| Formula | Symmetry | Case | Method | Remark | Result |
|---|---|---|---|---|---|
| Zn2Ca3Sr(110) slab | P4mm | d_slab = 10.5 Å | BLYP | doubtful | density of electronic states g(E) within roughly 0.2 eV on either side of the Fermi level 0.886 states/eV per atom |
| AlInZr2(100) slab | I-4m2 | d_slab = 10.4 Å | TM | - | density of electronic states g(E) within roughly 0.2 eV on either side of the Fermi level 0.855 states/eV per atom |
| ZrHfSi2(110) slab | P4/mmm | d_slab = 13.3 Å | optB88-vdW | doubtful | density of electronic states g(E) within roughly 0.2 eV on either side of the Fermi level 0.307 states/eV per atom |
| double perovskite SFRO | I4/m | - | GGA-PBEsol | doubtful | density of electronic states g(E) within roughly 0.2 eV on either side of the Fermi level 0.243 states/eV per atom; spin polarisation of the electronic states near the Fermi level -97.95 %; largest local magnetic moment (spin contribution) 3.527 Bohr magnetons |
| SnAu2Sr3(101) slab | P4/mmm | d_slab = 7.2 Å | HSE | - | density of electronic states g(E) within roughly 0.2 eV on either side of the Fermi level 0.340 states/eV per atom |
| AlTaY(100) slab | P4/nmm | d_slab = 8.1 Å | HSE | - | density of electronic states g(E) within roughly 0.2 eV on either side of the Fermi level 0.743 states/eV per atom |
| Al2PdPtLa(100) slab | P4/nmm | d_slab = 8.7 Å | HSE | - | density of electronic states g(E) within roughly 0.2 eV on either side of the Fermi level 0.545 states/eV per atom |
| V4Rh4Co | I4/mmm | - | HSE | - | density of electronic states g(E) within roughly 0.2 eV on either side of the Fermi level 0.617 states/eV per atom |
| NiPt3W | C2/c | - | r²SCAN | - | density of electronic states g(E) within roughly 0.2 eV on either side of the Fermi level 0.791 states/eV per atom |
| InTa4(001) slab | I4/m | d_slab = 3.5 Å | r²SCAN | doubtful | density of electronic states g(E) within roughly 0.2 eV on either side of the Fermi level 0.861 states/eV per atom |
| GaZnAg2Ca4(11-20) slab | R-3m | d_slab = 5.1 Å | HSE | - | density of electronic states g(E) within roughly 0.2 eV on either side of the Fermi level 0.649 states/eV per atom |
| Ca4Sr8Ba(100) slab | I4/m | d_slab = 22.1 Å | HSE | - | density of electronic states g(E) within roughly 0.2 eV on either side of the Fermi level 1.093 states/eV per atom |
| BaIr2BAs | I4mm | (100) surface, 9.9 Å film | r2SCAN+SOC | - | density of electronic states g(E) within roughly 0.2 eV on either side of the Fermi level 0.413 states/eV per atom |
| Co2MgB2 | I4/mmm | - | SCAN+rVV10 | - | density of electronic states g(E) within roughly 0.2 eV on either side of the Fermi level 0.224 states/eV per atom |
| PtCaP(001) slab | P213 | d_slab = 9.3 Å | GGA-PBEsol | - | density of electronic states g(E) within roughly 0.2 eV on either side of the Fermi level 0.370 states/eV per atom |
| AlZnCa | Imm2 | - | HSE | - | density of electronic states g(E) within roughly 0.2 eV on either side of the Fermi level 0.318 states/eV per atom |
| AuCaAs | - | thin film exposing the (11-20) face, thickness: approx. 11 Å, indexing: ordered cell | rev-vdW-DF2 | - | density of electronic states g(E) within roughly 0.2 eV on either side of the Fermi level 0.313 states/eV per atom |
| PdHfSi2(010) slab | Pmc21 | d_slab = 13.9 Å | r²SCAN | - | density of electronic states g(E) within roughly 0.2 eV on either side of the Fermi level 0.557 states/eV per atom |
| CuSn4 | P4/nbm | (100) surface, 9.4 Å film | HSE | - | density of electronic states g(E) within roughly 0.2 eV on either side of the Fermi level 0.400 states/eV per atom |
| GaSc5Te4(100) slab | I4/m | d_slab = 9.1 Å | r²SCAN | - | density of electronic states g(E) within roughly 0.2 eV on either side of the Fermi level 0.671 states/eV per atom |
| LiMgPtSb | F-43m | (110) surface, 6.9 Å film | r2SCAN+rVV10 | - | density of electronic states g(E) within roughly 0.2 eV on either side of the Fermi level 0.235 states/eV per atom |
| PdTiGe(11-20) slab | P-6m2 | d_slab = 10.6 Å | r²SCAN | - | density of electronic states g(E) within roughly 0.2 eV on either side of the Fermi level 0.606 states/eV per atom |
| CuClI | C2/m | two-dimensional structure, 1L | PBEsol+D3(BJ) | - | density of electronic states g(E) within roughly 0.2 eV on either side of the Fermi level 0.770 states/eV per atom |
| Zn3Zr2(100) slab | P4/mbm | d_slab = 9.7 Å | GGA-PBEsol | - | density of electronic states g(E) within roughly 0.2 eV on either side of the Fermi level 0.761 states/eV per atom |